Computed values

rev-vdW-DF2 run on one substitutional iridium atom on the titanium sublattice 4.6 Å beneath the Si/Ti-terminated (131) facet of TiSi2 in the C54 structure, a < b < c setting finished: vertical offset of Ir above the highest atoms of the clean substrate = -4.61 Å, Δr(Ir) relative to the lattice site = 0.02 Å, distance between Ir and the closest Si atom = 2.54 Å, atoms-in-molecules (AIM) charge of iridium = -1.21 e, maximum host-atom displacement = 0.25 Å